Task: estimate the r2SCAN meta-GGA result for the Si-F complex (substitutional Si and off-center substitutional F on two Ru sites) in elemental ruthenium (Ru) (space group P6$_{3}$/mmc) (96-site supercell, pair separation 3.46 Å, lattice-site separation 3.79 Å, 2 common host neighbors, F coordinated by 3 Ru).
Answer: change in the relaxation volume on pairing -0.2 Å³, largest displacement of a host atom 0.06 Å, Bader charge of Si 0.32 e, shortest Si-Ru distance 2.62 Å, displacement of Si off the lattice site 0.02 Å and Bader charge of F -0.68 e

Q: What does r2SCAN meta-GGA give for the manganese–oxygen pair, where manganese replaces aluminum and oxygen is displaced from the center of a vacant nickel site, in nickel monoaluminide (NiAl) (space group Pm$\bar{3}$m) (CsCl structure, 108-atom host supercell, relaxed distance 4.52 Å, ideal site distance 4.75 Å, no common host neighbors, O with 4 Al and 1 Ni neighbors)?
A: The change in the relaxation volume on pairing is 0.0 Å³, the largest displacement of a host atom is 0.29 Å, the Bader charge of Mn is 0.59 e, the shortest Mn-Ni distance is 2.48 Å, the displacement of Mn off the lattice site is 0.00 Å and the Bader charge of O is -1.71 e.

Q: What does r2SCAN meta-GGA give for the W_Al-O_i pair in copper dialuminide (CuAl$_{2}$) (space group I4/mcm) (θ phase, supercell of 96 sites, pair separation 3.90 Å, no common host neighbour, O coordinated by 4 Al)?
A: The change in the relaxation volume on pairing is -0.4 Å³, the largest displacement of a host atom is 0.25 Å, the shortest W-Al distance is 2.55 Å, the displacement of W off the lattice site is 0.31 Å and the shortest O-Al distance is 1.88 Å.

Q: What does r2SCAN meta-GGA give for the Cu_Mo-C_i pair in molybdenum (Mo) (space group Im$\bar{3}$m) (108-site cell, d$_{pair}$ = 3.52 Å, 2 host neighbors in common, CN(C–Mo) = 6)?
A: The change in the relaxation volume on pairing is 0.1 Å³, the largest displacement of a host atom is 0.39 Å, the Bader charge of Cu is -0.38 e, the shortest Cu-Mo distance is 2.73 Å, the displacement of Cu off the lattice site is 0.03 Å and the Bader charge of C is -1.50 e.

Q: What does r2SCAN meta-GGA give for the C-O pair (interstitial C and interstitial O) in RuAl (space group Pm-3m) (CsCl type structure, 108-site supercell, 2.49 Å apart, sharing 1 host neighbour, C beside 2 Al and 4 Ru, O beside 2 Al and 2 Ru)?
A: The change in the relaxation volume on pairing is 1.4 Å³, the largest displacement of a host atom is 0.46 Å, the Bader charge of C is -1.50 e, the shortest C-Al distance is 1.91 Å, the Bader charge of O is -1.40 e and the shortest O-Al distance is 1.76 Å.

Task: estimate the r2SCAN meta-GGA result for the Cu_Rh-C_i pair in metallic rhodium (Rh) (space group Fm$\bar{3}$m) (108-site cell, d$_{pair}$ = 3.32 Å, 3 host neighbors in common, CN(C–Rh) = 6).
Answer: change in the relaxation volume on pairing -0.1 Å³, largest displacement of a host atom 0.10 Å, Bader charge of Cu 0.23 e, shortest Cu-Rh distance 2.66 Å, displacement of Cu off the lattice site 0.04 Å and Bader charge of C -0.56 e